Simulation summary

A Li(Al) center in AlAs (dopant-favourable growth limit, (Δμ_Li, Δμ_Al) = (-1.14, -1.23) eV with respect to the elements) was studied in r2SCAN with HSE06 band edges + a polaron self-interaction correction (remark: not checked against measurements), where its E_f(q = -1, EF = E_VBM) equals 2.55 eV.
An Ir(Ta) center in B-Ta2O5 (dopant-favourable growth limit, (Δμ_Ir, Δμ_Ta) = (-0.66, -8.07) eV with respect to the elements) was studied in r2SCAN with HSE06 band edges (remark: not checked against measurements), where its E_f(q = -2, EF = E_VBM) equals 6.74 eV, its E_f(q = -4, EF = E_VBM) equals 16.86 eV and its formation energy with the Fermi level at midgap equals 1.60 eV.
Cu on Li's site in ferroelectric LiNbO3 (space group R3c) (with the pure elements as reservoirs) was studied in HSE06 (remark: not checked against measurements), where its E_f(q = 0, EF = E_VBM) equals 3.37 eV.
A Ta(Y) center in trigonal YOF (dopant-favourable growth limit, (Δμ_Ta, Δμ_Y) = (0, -3.03) eV with respect to the elements) was studied in r2SCAN with HSE06 band edges (remark: not checked against measurements), where its E_f(q = +2, EF = E_VBM) equals -6.64 eV, its E_f(q = +1, EF = E_VBM) equals -2.09 eV, its E_f(q = 0, EF = E_VBM) equals 2.87 eV, its E_f(q = -1, EF = E_VBM) equals 8.94 eV, its E_f(q = -2, EF = E_VBM) equals 14.96 eV and its E_f(q = -3, EF = E_VBM) equals 21.17 eV.